r2SCAN+rVV10 run on bare Cu(111) slab, reaction Hf(NMe2)4 → C8H23HfN4* + H* (by C-H scission; Hf(NMe2)4 = tetrakis(dimethylamido)hafnium) at a full inhibitor layer of diethyl sulfide (bound by Et2S → C4H9S* + ½ H2; 2.7 per nm²), less one molecule per cell,, 1.48 nm² periodic slab model finished: reacting C-H distance at the transition state = 2.21 Å, reacting H-Cu distance at the transition state = 1.65 Å, reacting C-Cu distance at the transition state = 3.18 Å
r2SCAN+rVV10 run on bare W(110), reaction MoO2(acac)2 → C10H13MoO6* + H* (by C-H scission; MoO2(acac)2 = bis(acetylacetonato)dioxomolybdenum) at a full inhibitor layer of aniline (bound by aniline → C6H6N* + ½ H2; 2.0 per nm²), less one molecule per cell,, 1.48 nm² cell finished: reacting C-H distance at the transition state = 1.43 Å, reacting H-W distance at the transition state = 1.81 Å, reacting C-W distance at the transition state = 2.38 Å
r2SCAN+rVV10 run on bare Ru(0001), reaction Hf(NMe2)4 → C8H23HfN4* + H* (by C-H scission; Hf(NMe2)4 = tetrakis(dimethylamido)hafnium) at a full inhibitor layer of pivalic acid (bound by tBuCOOH → C5H9O2* + ½ H2; 3.8 per nm²), 1.57 nm² cell finished: reacting C-H distance at the transition state = 1.79 Å, reacting H-Ru distance at the transition state = 1.81 Å, reacting C-Ru distance at the transition state = 3.14 Å